Simulation summary

4H SiC (0001) slab with one H on every top Si atom, one impact of a neutral 25 eV Ar atom, incident along the normal, aimed at a point 0.1 Å from the highest Si atom, on a line that passes 0.10 Å from H 1.5 Å above the top and 0.10 Å from Si at the top, slab at 0 K, depths below the host's highest atom, negative above it by r2SCAN molecular dynamics (remark: one trajectory, not a mean) => increase in potential energy at t = 1.2 fs -0.01 eV, increase in potential energy at t = 7.1 fs 0.12 eV, increase in potential energy at t = 13 fs 1.07 eV, increase in potential energy at t = 19 fs 5.09 eV, increase in potential energy at t = 22.4 fs 8.08 eV, increase in potential energy at t = 26.5 fs 5.60 eV
GaN, Rh$_{Ga}$, charge -1, spin 3/2, about C3v symmetry, nucleus: Rh with 4 N at 2.13 Å, part of the defect and with the most spin by r2SCAN on HSE06 geometries (remark: transition-metal guests' couplings missed their lab check; the orbital term is left out, and may be large) => isotropic ¹⁰³Rh hyperfine coupling a 51.6 MHz, anisotropic ¹⁰³Rh hyperfine constant b (A∥ = a + 2b) 0.09 MHz
adsorbed SiHCl$_3$ on the silicon-terminated (111) surface of C54-phase TiSi$_2$ already bearing 5.9 iodine adatoms per square nanometer, 1.36 nm² cell by r2SCAN+rVV10//rev-vdW-DF2 (remark: the same calculation in rev-vdW-DF2 missed its lab check on clean surfaces; the layer has a lower arrangement that the search missed) => binding energy to the surface (negative if bound) -0.34 eV
Ta in P4$_2$/mnm, Be$_{Ta}$, the lowest of the inequivalent sites by DFT-r2SCAN => magnetic moment on the Be atom 0 Bohr magnetons, trace of the relaxation volume tensor -9.3 Å3, d$_{min}$(Be-Ta) 2.67 Å
wz-AlN with Zr and compensating vacancies on 6.25% and 2.08% of the cation lattice sites, respectively, (0001) film at -2% biaxial strain, one quasi-random Al44Zr3N48 cell, lowest unconstrained path found for polarization reversal in 48 formula units by DFT-PBEsol (remark: not checked against measurements) => ferroelectric switching energy barrier 77.9 meV per formula unit
gaseous CH3CO, name: acetyl radical by binary-encounter-Bethe (BEB) theory on G0W0 levels//ωB97X-D3(BJ) (remark: this method missed its lab check) => maximum total electron ionization cross section σ$_{max}$ 6.19 Å²
amorphous In-Ga oxide (In:Ga = 1:2), O atom (bonded to 1 In and 2 Ga; 3.05 Å from the defect) at an O vacancy holding one H (charge +1; as H on metal; the missing O was bonded to 3 Ga; nearest metals Ga at 1.9 Å, Ga at 1.9 Å, Ga at 2.6 Å, In at 3.2 Å and Ga at 3.3 Å) by DFT-r2SCAN (remark: not checked against measurements; a learned potential made the glass; without the cell's charged background, about 0.2 eV higher per unit of positive charge; with the core hole its sign may differ) => initial-state O 1s core-level binding energy shift relative to the O average in the defect-free film -0.08 eV, initial-state oxygen 1s core-electron binding energy minus that of the same atom without the defect -0.13 eV
amorphous In-Ga-Zn-O (In:Ga:Zn = 1:4:1), O atom (neighbours Ga at 1.87 Å (which has 4 O), Ga at 1.92 Å (4 O), Ga at 2.12 Å (5 O); 3.95 Å from the defect) at an O vacancy (charge +2; the missing O was bonded to 1 In and 2 Ga; nearest metals Ga at 2.4 Å, In at 2.5 Å, Ga at 2.9 Å, Ga at 2.9 Å and Ga at 3.3 Å), 1 eV broadening, energy scale calibrated to ZnO's measured peak by LAK with a full core hole on r2SCAN geometries (remark: not checked against measurements; a learned potential made the glass) => O K-edge absorption cross section at the 1st of 3 peaks 0.95 Mb, peak absorption cross section at the oxygen K edge (2nd peak out of 3) 0.71 Mb, O K-edge absorption cross section at the 3rd of 3 peaks 0.70 Mb